DFT results

| crystal | space group | system | theory | remark | result |
|---|---|---|---|---|---|
| bare GaAs(110) | - | surface Ga atom (bonded to 3 As, and to C of the adsorbate; 0.1 Å below the adsorbate-free surface's top heavy atom) beside reacted ZnEt2 (split into C2H5Zn (on As) and C2H5 (on Ga)), coverage 0.74 per nm² | PBEsol ΔSCF on r2SCAN+rVV10 geometries | its lab check passed, but had no case like this; its calibration, in a metal, may not carry over; other products may be lower | core-level Ga 2p3/2 binding energy (from the vacuum level of the adsorbate-free surface, calibrated to one measured line) 1121.34 eV |
| adsorbate-free Si(001)-(2×1) strained biaxially by −1.5% in the surface plane | - | reaction GeH4(g) → GeH3* + H* (dissociative adsorption) at the two atoms of one dimer (bare Si and bare Si), in-plane supercell area 2.29 nm² | r2SCAN+rVV10 | - | length of the new Ge-Si bond in the product 2.37 Å; length of the new H-Si bond in the product 1.49 Å |
| hcp Ru | P63/mmc | C migration by the interstitial mechanism, path: the lowest for long-range travel along one line | PBEsol | - | migration barrier 1.60 eV |
| gaseous Sn(OtBu)2 | - | name: bis(tert-butoxo)tin | ωB97X-D3(BJ) | - | zero-point energy 6.862 eV |
| tetragonal barium titanate | - | Ni at the Ba position, under the most favourable growth conditions for the dopant, Δμ_Ni = -1.31 eV and Δμ_Ba = -5.78 eV relative to the elemental phases | r2SCAN with HSE06 band edges | the perfect host is probably unstable at 0 K; not converged with the cell's size; not checked against measurements | formation energy with Fermi level at valence band top (charge +2) -0.41 eV |
| amorphous InGaZnO₄ | - | Ga atom (with a share of the trapped electrons; neighbours O at 1.85, 1.90 and 1.93 Å; nearest metal In at 2.91 Å; 3.12 Å from the defect) at an O vacancy holding one H (charge -1; as H on metal; the missing O was bonded to 2 In and 1 Ga; nearest metals In at 1.9 Å, In at 2.5 Å, Ga at 3.1 Å, Ga at 3.7 Å and Ga at 3.8 Å) | r²SCAN | not checked against measurements; a learned potential made the glass; it may ionize in a larger cell; metals trap two of the electrons, and in HSE06 such forms are almost never as stable as charge +1; without the cell's charged background, about 0.2 eV higher per unit of positive charge; with the core hole its sign may differ | initial-state Ga 1s binding-energy shift (relative to its element's mean in the defect-free film) 0.09 eV; initial-state Ga 1s binding-energy shift (relative to the same atom without the defect) 0.11 eV |
| Au single atom on pristine 1H-phase MoSe₂ monolayer, free-standing | - | - | HSE06+rVV10 on r2SCAN+rVV10 geometries | the same calculation in r2SCAN+rVV10 missed its lab check | binding energy (at its deepest site, against the free atom, positive if bound) 0.89 eV; energy relative to the free atom (at the transition state for passing through) 2.51 eV |
| N on O's site in amorphous In-Ga-Zn oxide (In:Ga:Zn = 2:1:2) | - | at an O site originally bonded to Ga at 1.78 Å, Ga at 1.91 Å, In at 2.15 Å | DD-PBE0 | a learned potential made the glass; not checked against measurements, and a related check on crystals missed; a single hole may be bound too weakly; one site in one model | effective correlation energy U 0.13 eV |
| (415̄3) boundary between twin-related grains of WC in the WC crystal structure | - | - | r²SCAN | not checked against measurements | grain boundary energy 4.048 J/m²; excess volume per area 0.22 Å |
| CH₂NCHC(CH₂)O* + O* → CH₂C(O)CHNCH* + OH* step on the (111) surface of Cu | - | - | harmonic transition-state theory on optB88-vdW//rev-vdW-DF2 | the same calculation in rev-vdW-DF2 missed its lab check on barriers | log10 of the forward rate constant in s⁻¹ (200 °C, per site at unit coverages) 2.6; log10 of the forward rate constant in s⁻¹ (300 °C, per site at unit coverages) 4.4; log10 of the forward rate constant in s⁻¹ (400 °C, per site at unit coverages) 5.7; log10 of the backward rate constant in s⁻¹ (300 °C, per site at unit coverages) 5.1 |
| Langmuir–Hinshelwood step cyclo[CCHCH(O)CHCHCH](a) + O(a) → cyclo[CCCH(O)CHCHCH](a) + OH(a) over Mo(110) | - | - | harmonic transition-state theory on rev-vdW-DF2 | this method missed its lab check on barriers | log10 of the forward rate constant in s⁻¹ (200 °C, per site at unit coverages) -6.2; log10 of the forward rate constant in s⁻¹ (300 °C, per site at unit coverages) -2.8; log10 of the forward rate constant in s⁻¹ (400 °C, per site at unit coverages) -0.5; log10 of the backward rate constant in s⁻¹ (300 °C, per site at unit coverages) 6.1 |
| monoclinic HfO₂(1̄11) hydroxylated to 2.3 bridged and 2.3 terminal OH groups/nm² | - | C atom (in C3H7Cl2Si; bonded to 2 H and 2 C) of the adsorbed product of the step O-H* + Si(nPr)Cl3 → O-Si(nPr)Cl2* + HCl, at a coverage of 0.76/nm² | r2SCAN+rVV10 | the product may have lower forms | bond length C-H 1.09 Å; bond length C-C 1.53 Å; height above the adsorbate-free surface's top heavy atom 2.9 Å |
| AlN(0001) slab in which three of every four top aluminum atoms carry NH₂ and the fourth carries NH₃ | - | reaction NH2* + EtOH → OEt* + NH3 (EtOH = ethanol), in-plane cell area 1.00 nm² | r2SCAN+rVV10 | not checked against measurements; the polar slab has an unscreened field | reaction energy (from the separated reactants to the separated products) -0.62 eV |
| Ru_Ti defect 0.2 Å beneath the Si/Ti-terminated (0001) surface of Ti₅Si₃ | - | - | rev-vdW-DF2 | this method missed its lab check on pure metals | substitution energy (Ru taken from solid Ru, Ti returned to solid Ti) -0.06 eV; segregation energy (from the like site 5.1 Å deep, negative if this site is favored) -0.74 eV |
| amorphous In-Ga-Zn-O (In:Ga:Zn = 1:2:1) | - | O atom (of a hydroxyl; neighbours Zn at 1.99 Å (which has 4 O), Zn at 2.03 Å (4 O), Zn at 2.09 Å (4 O); H at 0.967 Å; 0.97 Å from the defect) at interstitial H (charge +1; as a hydroxyl; nearest metals Zn at 2.5 Å, Zn at 2.5 Å, Zn at 2.5 Å, Ga at 3.2 Å and Ga at 3.2 Å) | HSE06 on r2SCAN geometries | such values missed their lab check; a learned potential made the glass | quadrupole coupling C_Q of ¹⁷O -6.40 MHz; field-gradient asymmetry η 0.16 |
| gas-phase dissociative electron attachment e⁻ + GaCpMe2 → GaMe2⁻ + Cp | - | - | PBE0-D3(BJ)//ωB97X-D3(BJ) | not checked against measurements | thermochemical threshold energy at 0 K 2.01 eV |
| polar Pca2₁ phase of HfO₂ with 25 cat.% Zr | - | zero stress, one Hf₂₄Zr₈O₆₄ SQS supercell, coherent switching, oxygen moving across the cation planes, Pbcm pathway | r2SCAN+rVV10 | - | volume per cation site (at the transition state) 32.45 Å³; calculated band gap (at the transition state) 4.77 eV |
| amorphous SiO2 with 4.1 Si-CH3 per nm² | - | I atom (bonded to Si of the surface) of reacted HfI4 (split into HfI3 (on O) and I (on Si)), coverage 0.69 per nm² | r2SCAN+rVV10 | one small patch, and a learned potential made the glass; other products may be lower | bond length I-Si (to the surface) 2.47 Å; height above the adsorbate-free surface's top heavy atom 0.4 Å |
| gas-phase reaction Fe(guan)2 → Fe(guan) + guan | - | guan: N,N'-diisopropyl-2-dimethylamidoguanidinato | PBE0-D3(BJ) | not checked against measurements; a ground state's spin is unsure | bond dissociation enthalpy at 298 K 402.5 kJ/mol; reaction entropy at 298 K and 1 bar 219 J/(mol K) |
| the gas-phase ion-pair formation e⁻ + MoCpH(CO)2 → MoCpH(CO)⁻ + CO⁺ + e⁻ | - | - | PBE0-D3(BJ)//ωB97X-D3(BJ) | not checked against measurements; a ground state's spin is unsure | thermochemical threshold energy at 0 K 14.87 eV |
| amorphous In-Ga-Zn-O (In:Ga:Zn = 2:1:1) | - | O atom (bonded to 2 In and 1 Zn; 3.81 Å from the defect) at an O vacancy holding one H (charge +1; as H on metal; the missing O was bonded to 2 In and 2 Zn; nearest metals Zn at 1.8 Å, Zn at 2.0 Å, In at 2.3 Å, In at 2.6 Å and Ga at 3.4 Å) | r²SCAN | not checked against measurements; a learned potential made the glass; without the cell's charged background, about 0.2 eV higher per unit of positive charge; with the core hole its sign may differ | initial-state O 1s binding-energy shift (relative to its element's mean in the defect-free film) -0.31 eV; initial-state O 1s binding-energy shift (relative to the same atom without the defect) 0.16 eV |
| vinyltrimethylsilane adsorbed on hydroxylated α-Al2O3(0001), with 15.3 bridging OH per nm² | - | non-dissociative adsorption, θ = 0.73 nm⁻² | r2SCAN+rVV10 | not checked against measurements | adsorption energy (negative if bound) -0.58 eV |
| HfO₂/SiO₂ gate stack on Si₀.₅Ge₀.₅(001) biaxially strained to Si | - | Si atom (bonded to 4 O at 1.60 to 1.65 Å; 2.5 Å into the amorphous SiO2 from the Si0.5Ge0.5/SiO2 interface at the channel's lower face) in a stack | r2SCAN ΔSCF on HSE06 geometries | atoms' shifts narrowly missed their lab check; one small model of the interface; the alloy is an ordered stand-in; the frozen core made Si's shifts 12% too large in test molecules; includes this model's interface dipole | core-level Si 2p binding-energy shift (relative to the mean line inside the Si0.5Ge0.5) 3.22 eV |
| gaseous SiCl(OSiH3)⁻ | - | doublet, anion of: chloro(siloxo)silicon | ωB97X-D3(BJ) | - | Hirshfeld charge on the central Si atom -0.23 e; Hirshfeld charge on the Cl atom -0.34 e; Hirshfeld charge on the siloxo ligand -0.43 e; Hirshfeld spin population on the central Si atom 0.83; Hirshfeld spin population on the Cl atom 0.07; Hirshfeld spin population on the siloxo ligand 0.10 |
| gaseous Ru(OAc)2⁺ | - | quartet, cation of: bis(acetato)ruthenium | ωB97X-D3(BJ) | - | Ru-O distance (center to ligand) 2.002 Å; smallest O-Ru-O angle 65 degrees; largest O-Ru-O angle 180 degrees |
| β-Ga₂O₃:Ce (C2/m) with [Ce] = 3.2×10²¹ cm⁻³ (8.33% of the Ga sites) | - | dopants: neutral and periodic, site neighbors: 6 O, lattice: undoped r2SCAN, SOC: off | r²SCAN | the same calculation in HSE06 missed its lab check; dopant states pin the Fermi level, so the carrier count is an estimate | rise of the absorption edge (undoped host with as many electrons in rigid bands) 0.635 eV; optical effective mass (undoped host with as many electrons in rigid bands) 0.355 m_e; unscreened plasma energy (undoped host with as many electrons in rigid bands) 1.22 eV |
| [Sn(C₂H₄O₇P₂)(H₂O)₂]²⁻(aq) | - | seesaw, singlet, ligand bound by 2 phosphoryl O, protonated at alcohol O; ligand, in any protonation state: 1-hydroxyethane-1,1-diphosphonate | B3LYP-D4/C-PCM with 12 explicit outer waters | - | mean bond length from Sn to the ligand's phosphoryl O 2.146 Å; mean bond length from Sn to water 2.497 Å; number of hydrogen bonds donated to the outer waters 2; number of hydrogen bonds accepted from the outer waters 10 |
| beta-silicon nitride | - | C at the N position, N site with 3 Si ligands, mean bond length 1.74 Å, net spin moment 1 μB when the charge is 0 and 0 μB when it is -1, metastable geometry at charge 0 | HSE06 | such values missed their lab check | emission width at 0 K (electron capture at charge 0) 0.64 eV; emission width at 0 K (hole capture at charge -1) 0.62 eV |
| disilicon dinitride oxide (Si₂N₂O) | Cmc2₁ | N vacancy, lowest-energy structure taken separately for each charge | HSE06 | the same atoms are lower as another defect; not checked against measurements | relaxation volume (charge 0) -3.8 Å³ |
| gas-phase reaction SnMe3(dmae) → SnMe3 + dmae | - | dmae: 2-dimethylaminoethoxo | PBE0-D3(BJ) | - | Sn-O distance to the leaving ligand in the reactant 1.993 Å; Sn-N distance to the leaving ligand in the reactant 3.118 Å; total Wiberg-Mayer bond order to the leaving ligand 0.74; relaxed force constant of the bond that breaks 274 N/m; Bader charge on the leaving ligand in the reactant -0.66 e; electronic dissociation energy to unrelaxed fragments 369 kJ/mol |
| amorphous In-Ga-Zn-O (In:Ga:Zn = 3:1:1) | - | In atom (bonded to 6 O; 3.94 Å from the defect) at interstitial H (charge -1; as a hydroxyl; nearest metals Ga at 2.4 Å, Zn at 2.7 Å, Ga at 2.8 Å, Zn at 2.8 Å and Zn at 3.0 Å) | r²SCAN | such values missed their lab check, which had only other elements; a learned potential made the glass; it may ionize in a larger cell; metals trap two of the electrons, and in HSE06 such forms are almost never as stable as charge +1; includes a lasting rearrangement of the glass | quadrupole coupling C_Q of ¹¹⁵In 123 MHz; field-gradient asymmetry η 0.31 |
| polar orthorhombic (Pca21) ZrO2 with Al on 6.25% of the cation sites and Ta on 6.25% of the cation sites | - | (001) film at 0% biaxial strain, one quasi-random Zr28Al2Ta2O64 cell, single domain, axis 1 the long one and 3 along the polarization as counted from fluorite | PBEsol | not checked against measurements | piezoelectric constant e33 -1.67 C/m²; piezoelectric constant e31 -2.23 C/m²; piezoelectric constant e32 -2.01 C/m²; piezoelectric constant e15 -0.36 C/m²; piezoelectric constant e24 0.86 C/m² |